Calculated properties

| Formula | Symmetry | System | Method | Remark | Formation enthalpy [eV] |
|---|---|---|---|---|---|
| TaNbMo2C3 | R3m | neutral missing Nb atom, supercell size: 28 atoms, reference: pure elements | r2SCAN | - | 3.9 |
| Zr4CO | Pnc2 | neutral missing Zr atom (next to 1 C and 2 O), supercell size: 24 atoms, reference: pure elements | r2SCAN | - | 3.1 |
| La5Si2Te | Fmmm | neutral missing La atom (site 2 of 3), supercell size: 32 atoms, reference: pure elements | LDA | doubtful: it includes the strain energy of another functional's geometry | 1.5 |
| Ta5Cu4Ge4 | P-1 | neutral N interstitial, 26-atom cell, from the pure elements | PBEsol | doubtful: it relaxed to a cell whose proportions differ from the given one's by over 8% | -0.7 |
| Sr2AuZn3 | Fmmm | neutral missing Au atom, supercell size: 36 atoms, reference: pure elements | PBEsol | - | 1.7 |
| Ta3V4Sn | P4/mmm | neutral Sn-on-vanadium antisite defect, supercell size: 32 atoms, reference: pure elements | r2SCAN+SOC | doubtful: it includes the strain energy of another functional's geometry | 1.1 |
| RbFeSe2 | C2/c | neutral Rb vacancy, 32-atom cell, from the pure elements | r2SCAN+rVV10 | doubtful: it includes the strain energy of another functional's geometry | 3.6 |
| WMo3S4Se4 | Pmm2 | neutral Mo-on-Se antisite defect (next to 3 Mo), supercell size: 24 atoms, reference: pure elements | rVV10 | - | 4.6 |
| RuPtAl4 | R-3m | neutral Ru-on-Al antisite (10-fold site), 24-atom cell, from the pure elements | PBEsol | - | 1.8 |
| SrPd2ZnGa | I-4m2 | neutral missing Pd atom, supercell size: 25 atoms, reference: pure elements | r2SCAN | - | 1.6 |
| CsCdZn3As3 | Pmm2 | neutral Zn interstitial, 32-atom cell, from the pure elements | PBEsol+D3 | doubtful: it includes the strain energy of another functional's geometry | 1.4 |
| Hf2MoRu | P4/mmm | neutral B interstitial, 32-atom cell, from the pure elements | PBEsol | - | 0.3 |